Calculated properties

compound; symmetry; functional; result
Ba3Ti2GeO9; P-3m1; r²SCAN; "density 6.43 g/cm3; E_coh 6.05 eV atom⁻¹"
Na5LuW4O16; C2/m; LDA; density 5.96 g/cm3